{"formula": "monoclinic Na3PaSn2S6", "sg": "C2/m", "xc": "r²SCAN", "d_NN(Pa–S) [Å]": 2.66, "d_NN(Sn–S) [Å]": 2.86, "d_NN(Na–S) [Å]": 2.88}
{"formula": "Zr4RhCu3", "sg": "R-3m", "xc": "r²SCAN", "wavelength at the reflectance minimum [nm]": 420, "reflectivity at the bottom of the spectral dip [%]": 33}
{"formula": "orthorhombic TlCoCl3", "sg": "Pbca", "xc": "r²SCAN+U", "modulus of rigidity [GPa]": 7.6, "E-modulus [GPa]": 20.5, "Poisson's ratio σ": 0.34, "density [g/cc]": 4.92, "bulk modulus −V(∂P/∂V) [GPa]": 21.8, "universal elastic anisotropy (A_U)": 2.1}
{"formula": "C8H4N2S2", "sg": "P21/c", "xc": "r²SCAN+rVV10", "mean net atomic charge of C from Bader analysis [e]": 0.20, "mean net atomic charge of H from Bader analysis [e]": 0.12, "mean net atomic charge of N from Bader analysis [e]": -1.28, "mean net atomic charge of S from Bader analysis [e]": 0.23}